Crystal & Case & Theory & Remark & Result \\
\hline
amorphous InGaZnO4 (cooled at 270 K/ps) & O atom (bonded to 1 In and 3 Ga; 3.57 Å from the defect) at interstitial H (charge -1; as H on metal; nearest metals In at 1.7 Å, Zn at 3.0 Å, Ga at 3.2 Å, Zn at 3.4 Å and Zn at 3.5 Å) & LAK on r2SCAN geometries & such values missed their lab check; a learned potential made the glass; usually not the lowest form at this charge & ¹⁷O C_Q 2.31 MHz \\
a-InGaZnO (In:Ga:Zn = 3:1:2) & O atom (bonded to 1 In, 1 Ga and 2 Zn; 3.79 Å from the defect) at an O vacancy holding one H (charge -1; as H on metal; the missing O was bonded to 2 In, 1 Ga and 1 Zn; nearest metals Zn at 1.9 Å, Ga at 2.0 Å, In at 2.1 Å, In at 2.4 Å and Ga at 3.4 Å) & DFT (r2SCAN) & such values missed their lab check; a learned potential made the glass; it may ionize in a larger cell; metals trap two of the electrons, and in HSE06 such forms are almost never as stable as charge +1 & ¹⁷O C_Q 2.38 MHz; EFG asymmetry parameter η 0.34 \\
a-InGaZnO (In:Ga:Zn = 1:2:1) & O atom (bonded to 2 In and 2 Ga; 2.92 Å from the defect) at an O vacancy holding one H (charge -1; as H on metal; the missing O was bonded to 3 Ga; nearest metals Ga at 1.4 Å, Zn at 2.0 Å, Ga at 2.3 Å, Zn at 3.0 Å and Ga at 3.2 Å) & HSE06 on r2SCAN geometries & such values missed their lab check; a learned potential made the glass; metals trap two of the electrons, and in HSE06 such forms are almost never as stable as charge +1 & ¹⁷O C_Q 2.37 MHz \\
a-InGaZnO (In:Ga:Zn = 1:3:2) & O atom (bonded to 2 Ga and 1 Zn; 2.86 Å from the defect) at an O vacancy holding two H (charge +2; as one H on metal and a hydroxyl; the missing O was bonded to 2 Ga and 1 Zn; nearest metals Ga at 1.9 Å, Ga at 2.0 Å, Zn at 2.9 Å, Ga at 3.3 Å and Ga at 3.3 Å) & HSE06 on r2SCAN geometries & such values missed their lab check; a learned potential made the glass & ¹⁷O C_Q 5.50 MHz \\
a-InGaZnO (In:Ga:Zn = 1:1:4) & O atom (neighbours Ga at 1.90 Å (which has 4 O), Zn at 1.94 Å (4 O), Zn at 1.98 Å (3 O), Zn at 2.05 Å (3 O); 3.17 Å from the defect) at an O vacancy (charge 0; the missing O was bonded to 4 Zn; nearest metals Zn at 1.5 Å, Zn at 1.8 Å, Zn at 1.9 Å, Zn at 3.2 Å and Zn at 3.3 Å) & DFT (r2SCAN) & such values missed their lab check; a learned potential made the glass; the sign means little, as η is near 1 & ¹⁷O C_Q -2.12 MHz; EFG asymmetry parameter η 0.90 \\
a-InGaZnO (In:Ga:Zn = 1:1:2) & O atom (bonded to 1 In and 2 Ga; 3.38 Å from the defect) at interstitial H (charge +1; as a hydroxyl; nearest metals Ga at 2.3 Å, Zn at 2.4 Å, Ga at 2.7 Å, Zn at 2.9 Å and Ga at 3.6 Å) & LAK on r2SCAN geometries & such values missed their lab check; a learned potential made the glass & ¹⁷O C_Q 5.43 MHz \\
amorphous In-Zn oxide (In:Zn = 1:1) & O atom (bonded to 1 In and 3 Zn; 3.60 Å from the defect) at interstitial H (charge -1; as a hydroxyl; nearest metals Zn at 2.2 Å, Zn at 2.4 Å, In at 2.6 Å, In at 2.6 Å and In at 2.7 Å) & DFT (r2SCAN) & such values missed their lab check; a learned potential made the glass; metals trap two of the electrons, and in HSE06 such forms are almost never as stable as charge +1; includes a lasting rearrangement of the glass; the sign means little, as η is near 1 & ¹⁷O C_Q 2.25 MHz; EFG asymmetry parameter η 0.97 \\
amorphous In-Ga-Zn oxide (In:Ga:Zn = 4:2:3) & O atom (bonded to 2 In and 1 Ga; 3.03 Å from the defect) at an O vacancy (charge +2; the missing O was bonded to 1 In, 1 Ga and 1 Zn; nearest metals Zn at 2.2 Å, In at 2.2 Å, Ga at 2.3 Å, Zn at 3.3 Å and In at 3.4 Å) & HSE06 on r2SCAN geometries & such values missed their lab check; a learned potential made the glass & ¹⁷O C_Q 5.42 MHz \\
a-In-Zn-O (cation ratio In:Zn = 5:1) & O atom (bonded to 3 In; 3.55 Å from the defect) at an O vacancy holding two H (charge +2; as one H on metal and a hydroxyl; the missing O was bonded to 4 In and 1 Zn; nearest metals Zn at 2.0 Å, In at 2.3 Å, In at 2.6 Å, In at 2.7 Å and In at 2.8 Å) & DFT (r2SCAN) & such values missed their lab check; a learned potential made the glass & ¹⁷O C_Q 5.69 MHz; EFG asymmetry parameter η 0.55 \\
amorphous In-Ga oxide (In:Ga = 1:5) & O atom (bonded to 3 Ga; 3.54 Å from the defect) at interstitial H (charge +1; as a hydroxyl; nearest metals Ga at 2.3 Å, Ga at 2.6 Å, Ga at 2.6 Å, Ga at 2.7 Å and Ga at 2.9 Å) & LAK on r2SCAN geometries & such values missed their lab check; a learned potential made the glass & ¹⁷O C_Q 5.16 MHz \\
a-In-Ga-O (cation ratio In:Ga = 1:1) & O atom (bonded to 3 Ga; 2.82 Å from the defect) at interstitial H (charge -1; as a hydroxyl; nearest metals Ga at 2.4 Å, Ga at 2.4 Å, Ga at 2.6 Å, In at 2.9 Å and In at 3.1 Å) & LAK on r2SCAN geometries & such values missed their lab check; a learned potential made the glass; it may ionize in a larger cell; metals trap two of the electrons, and in HSE06 such forms are almost never as stable as charge +1; includes a lasting rearrangement of the glass & ¹⁷O C_Q 4.52 MHz \\
a-InGaZnO (In:Ga:Zn = 3:1:1) & O atom (of a hydroxyl; neighbours Zn at 1.95 Å (which has 4 O), Zn at 2.03 Å (4 O), In at 2.18 Å (5 O); H at 0.969 Å; 0.97 Å from the defect) at interstitial H (charge -1; as a hydroxyl; nearest metals Zn at 2.3 Å, Zn at 2.5 Å, In at 2.5 Å, In at 2.8 Å and Ga at 3.0 Å) & HSE06 on r2SCAN geometries & such values missed their lab check; a learned potential made the glass; metals trap two of the electrons, and in HSE06 such forms are almost never as stable as charge +1; includes a lasting rearrangement of the glass & ¹⁷O C_Q -6.21 MHz; EFG asymmetry parameter η 0.19 \\